Calculations on the reaction cyclo[C(CC)CCHCCHCH]* + O* → cyclo[C(CC)CCCCHCH]* + OH* on Ru(10-11) with harmonic transition-state theory on r²SCAN+rVV10//rev-vdW-DF2 (remark: the same calculation in rev-vdW-DF2 missed its lab check on barriers) yield a log10(kf/s⁻¹) at 200 °C, per site at unit coverages of -3.8, a log10(kf/s⁻¹) at 300 °C, per site at unit coverages of -0.8, a log10(kf/s⁻¹) at 400 °C, per site at unit coverages of 1.2 and a log10 of the reverse reaction rate per site in s⁻¹ at unit coverages and 300 °C of 5.8. Calculations on the reaction MoH2Cp2* + O* → MoH2(Cp)* + cyclo[CH(O)CHCHCHCH]* on Mo(110) precovered with 11.4 O per nm² (A = 1.75 nm²) with harmonic transition-state theory on RPBE//rev-vdW-DF2 (remark: the layer rearranges into a lower form than its reference; the layer has a lower arrangement that the search missed; the barrier may be far too high, as the path may not begin at the reactant's lowest pose; the barrier may be too low, as DFT didn't follow the whole path; DFT didn't follow the whole path; may be too fast, as any rise to the separated fragments isn't counted) yield a log10(kf/s⁻¹) at 200 °C, per site at unit coverages of -2.1, a log10(kf/s⁻¹) at 300 °C, per site at unit coverages of 0.7 and a log10(kf/s⁻¹) at 400 °C, per site at unit coverages of 2.6.